{"formula": "ordered Sc0.5In0.5N", "sg": "P4/mmm", "case": "under +2.4% shear between [001] and [110]", "xc": "PET-MAD-S 1.6 (machine-learned potential)", "energy relative to the unstrained cell [meV/atom]": 2.961, "shear stress [GPa]": 3.264}
{"formula": "B2AsSb", "sg": "R3m", "case": "ε_[0001] = +0.75%, uniaxial", "xc": "MACE-MPA-0 (machine-learned potential)", "energy relative to the unstrained cell [meV/atom]": 0.521, "uniaxial stress, positive in tension [GPa]": 1.383}